Simulation summary

Crystal, System, Theory, Remark, Result
interstitial O in amorphous InGaZnO4 of low density (5.53 g/cm³), "at a site where it rests at charge 0 as a peroxide ion, with O bonded to Zn at 1.89 Å, In at 2.10 Å, and O bonded to Ga at 1.88 Å, Zn at 2.13 Å, Fermi level at the conduction band minimum, against ½O2", DD-PBE0, "a learned potential made the glass; not checked against measurements, and a related check on crystals missed; one site in one model; includes a lasting rearrangement of the glass", formation energy in charge state -2 -1.60 eV
Si DB with N_2O backbonding near the Si2N2O/Si(001) interface, "3.5 Å into the amorphous Si2N2O from interface 1, total charge 0, reaction: Si• + HF → Si-F + H", r2SCAN + harmonic transition-state theory, "one path at one site in one model; the released atom ends up bonded, not free; an end point may not be fully relaxed; only H's modes are counted; no tunnelling; not checked against measurements", deuterium kinetic isotope effect (k_H/k_D) on the forward rate constant at 125 °C 4.4; deuterium kinetic isotope effect (k_H/k_D) on the forward rate constant at 400 °C 2.6; factor by which the reverse reaction is faster with hydrogen than with deuterium at 125 °C 1.4; factor by which the reverse reaction is faster with hydrogen than with deuterium at 400 °C 1.4
TiN(100) (clean surface), "tricarbonyl(trimethylenemethane)ruthenium adsorbed on a full inhibitor layer of butylamine (bound by BuNH2 → C4H10N* + ½ H2; 5.6 per nm²), less one molecule per cell,, surface cell area 1.78 nm², p = 10 Pa", transition-state theory on optB88-vdW//r2SCAN+rVV10, not checked against measurements; its electronic state is in doubt; with estimated vibrations, "log10(equilibrium coverage) of the molecularly adsorbed species at 250 °C, as a fraction of sites and with reactions neglected -5.6"
α-cristobalite SiO2(101) with 4.9 single silanols per nm², "C atom (in C8H13HfO; bonded to 3 H and C) of the adsorbed product of the step O-H* + Hf(MeCp)2Me(OMe) → O-Hf(MeCp)Me(OMe)* + MeCpH, coverage 0.61 per nm²", HSE06 ΔSCF on r2SCAN+rVV10 geometries, "its lab check passed, but had no case like this; the product may have lower forms", C 1s core-electron binding energy (CEBE) from the adsorbate-free substrate's vacuum level on a scale anchored to one measured line 290.90 eV